Compound & Space group & Functional & Result \\
\hline
BeSe$_2$Te$_2$Zn$_3$ & Pmm2 & AM05 & E$_f$ -0.5 eV/atom \\
In2CN2O2 & P-3m1 & r2SCAN & atomic volume 13 Å³/atom \\